Calculated properties

[r2SCAN] Fe1 Ga2 (P4_2/mmc): magnetic moment per atom = 0.03 μ_B/atom
[r2SCAN+rVV10] Br2 N2 O1 (P2_1): magnetic moment per atom = 0.00 μ_B/atom
[r2SCAN+rVV10] rubidium tetrafluoroaluminate (P-62m): magnetic moment per atom = 0.00 μ_B/atom
[r2SCAN] In1 Na1 Pt2 (Fm-3m): magnetic moment per atom = 0.00 μ_B/atom
[r2SCAN] Mn1 Ni4 Zr1 (F-43m): magnetic moment per atom = 0.85 μ_B/atom
[r2SCAN+rVV10] H2 Mg1 Mn1 O4 (P2_1/c): magnetic moment per atom = 0.00 μ_B/atom
[r2SCAN] AlMoO4 (P-1): magnetic moment per atom = 0.00 μ_B/atom
[r2SCAN+U] Al2 Mn1 O6 Ti1 (R3): magnetic moment per atom = 0.00 μ_B/atom
[r2SCAN] HfFe4Sb (F-43m): magnetic moment per atom = 1.51 μ_B/atom
[r2SCAN] Fe1 Ir4 Ti2 Zn1 (P4/mmm): magnetic moment per atom = 0.56 μ_B/atom
[HSE06] CuIn2AsTe2 (I-4m2): magnetic moment per atom = 0.00 μ_B/atom
[r2SCAN0] B3 Ca1 F6 K1 O3 (P-6c2): magnetic moment per atom = 0.00 μ_B/atom
[r2SCAN] B4 Mo1 Np1 (Pbam) (remark: the magnetic order is undecided): magnetic moment per atom = 0.00 μ_B/atom
[PBEsol] O4 Pd1 Rh1 (Cmmm) (remark: the magnetic order is undecided): magnetic moment per atom = 0.00 μ_B/atom
[r2SCAN] silver tetrathiophosphate (Pmn2_1): magnetic moment per atom = 0.00 μ_B/atom
[r2SCAN] titanium(III) oxyfluoride (Pmn2_1): magnetic moment per atom = 0.33 μ_B/atom
[r2SCAN] Be1 Li4 N2 (Cm): magnetic moment per atom = 0.00 μ_B/atom
[PBE] Cu4 Mg1 Sn1 (F-43m): magnetic moment per atom = 0.00 μ_B/atom
[r2SCAN] Au1 Ir1 La2 (Pmc2_1): magnetic moment per atom = 0.00 μ_B/atom
[r2SCAN] Ca5 O11 Y4 (C2/m): magnetic moment per atom = 0.00 μ_B/atom
[r2SCAN+U] tetragonal FeV2O4: magnetic moment per atom = 0.00 μ_B/atom [measured: FeV2O4 (spinel, Fd-3m): saturation moment per atom = 0.151 μB (4 K)]
[PBE] cristobalite-type AlPO4 (I-4): magnetic moment per atom = 0.00 μ_B/atom
[PBE] Ga5 Y3 (Fdd2): magnetic moment per atom = 0.00 μ_B/atom
[PBE] Cr1 S2 Ti1 (P-3m1): magnetic moment per atom = 0.00 μ_B/atom